r2SCAN+rVV10 gives the reaction GaCl(g) → GaCl* (adsorption of a growth species) on H-covered GaP(001)-2×2 (one H on each dimer, 1.18 nm² cell) (remark: not checked against measurements) an adsorption energy (negative if bound) of -0.77 eV.
binary-encounter-Bethe (BEB) theory on Hartree-Fock orbitals with an ωB97M-V threshold gives gaseous IrI2 (name: iridium diiodide) (remark: not checked against measurements; Hartree-Fock's electronic state may differ from DFT's) a total ionization cross section at an incident electron energy of 10 eV of 0.162 Å², a total ionization cross section at an incident electron energy of 12 eV of 1.35 Å², a total ionization cross section at an incident electron energy of 15 eV of 4.09 Å², a total ionization cross section at an incident electron energy of 20 eV of 7.90 Å², a total ionization cross section at an incident electron energy of 30 eV of 12.2 Å² and a total ionization cross section at an incident electron energy of 50 eV of 14.9 Å².
rev-vdW-DF2 predicts that the reaction SiHF* → SiH* + F* on Si-terminated NiSi2(111) has a F-Si bond length in the transition state (breaking bond) of 1.97 Å, a ν_imag of the transition state (magnitude, slab frozen) of 179 cm-1, a net adsorbate charge at the transition state from Bader analysis of -0.39 e and a ZPE difference between transition state and initial state of -0.03 eV.
HSE06 on r2SCAN geometries predicts that an In atom (neighbours O at 2.03, 2.06, 2.10 and 2.14 Å; nearest metal Ga at 3.41 Å; 4.33 Å from the defect) at an O vacancy (charge +1; the missing O was bonded to 4 In; nearest metals In at 1.8 Å, In at 2.1 Å, In at 2.2 Å, In at 2.6 Å and In at 3.6 Å) in amorphous In-Ga-Zn oxide (In:Ga:Zn = 4:1:1) (remark: not checked against measurements; a learned potential made the glass; this method's Ga and In couplings were 30 to 70% too small in two measured radicals; the isotropic part lacks core polarization; this form is never the stable one in HSE06) has an A_iso(¹¹⁵In) of 70.2 MHz, a principal value of A(¹¹⁵In) with the smallest magnitude of 68.3 MHz, an intermediate-magnitude principal value of the ¹¹⁵In hyperfine tensor of 68.3 MHz and a largest-magnitude principal value of the ¹¹⁵In hyperfine tensor of 74.0 MHz.
r2SCAN+rVV10 predicts that a C atom (in C2H5; bonded to 3 H and C) of reacted ZnEt2 (split into C2H5Zn (on Mo) and C2H5 (on Mo)) on O-covered Mo(110) (0.50 ML, threefold sites, 2×1) (coverage 0.89 per nm²) (remark: other products may be lower) has a smallest bond length d(C–H) of 1.09 Å, a longest C–H bond of 1.10 Å, a r(C-C) of 1.53 Å and a height above the topmost non-hydrogen atom of the adsorbate-free surface of 1.8 Å.
HSE06 ΔSCF on r2SCAN+rVV10 geometries predicts that an O atom (in C3H7AlO; bonded to C and Al; accepting an H bond from O) of the adsorbed product of the step O-AlMe(OiPr)* + H → O-Al(OiPr)* + CH4 (earlier: AlMe2(OiPr) monomer binds at O-H and loses Me as CH4) on α-cristobalite SiO2(101) with 4.9 Q³ silanols/nm² (coverage 0.61 per nm²) (remark: its lab check passed, but had no case like this; the product may have lower forms) has an O 1s core-electron binding energy (CEBE) from the adsorbate-free substrate's vacuum level on a scale anchored to one measured line of 536.73 eV and a binding energy offset of the oxygen 1s photoemission peak from the substrate's own peak of -1.22 eV.
harmonic transition-state theory on r2SCAN+rVV10//rev-vdW-DF2 predicts that Al(CH3CH(CH2)CH3)3 + RhCl(CO)2 → Al(CH3CH(CH2)CH3)3Cl + Rh(CO)2 (all species adsorbed, RhAl(110), Al/Rh termination) (remark: the same calculation in rev-vdW-DF2 missed its lab check on barriers; only an estimate, as no saddle converged) has a common logarithm of the rate constant of the forward reaction in s⁻¹ per site, at 200 °C and unit coverages of -1.8, a common logarithm of the rate constant of the forward reaction in s⁻¹ per site, at 300 °C and unit coverages of 0.8, a common logarithm of the rate constant of the forward reaction in s⁻¹ per site, at 400 °C and unit coverages of 2.7 and a log10 of the reverse rate coefficient in s⁻¹ per surface site at 300 °C, for unit coverages of the reacting species of -2.1.
LAK on r2SCAN geometries predicts that an O atom (bonded to 1 In, 1 Ga and 2 Zn; 3.36 Å from the defect) at interstitial H (charge +1; as a hydroxyl; nearest metals Ga at 2.4 Å, Ga at 2.5 Å, Zn at 2.7 Å, Ga at 3.0 Å and Ga at 3.1 Å) in a-InGaZnO4 (remark: such values missed their lab check; a learned potential made the glass) has a ¹⁷O quadrupole coupling constant (C_Q) of -1.41 MHz.